First-principles data

According to HSE06, a Si dangling bond (backed by three N) with added S near the interface of SiO2 on Si3N4 (z = 2.0 Å into amorphous Si3N4, with z = 0 at interface 1) (remark: one site in one model; the glass itself may hold the carrier; a lower structure may be missing; the passivant also bonds to other atoms; this method missed its lab check) has an ε(+1/0) − E_VBM, a-Si3N4 of 0.98 eV.